DFT-r2SCAN predicts that Hf3Ti3CoAs2 (space group P-62m) has an average interband dielectric loss factor ε″ over the 800–2500 nm band of 37.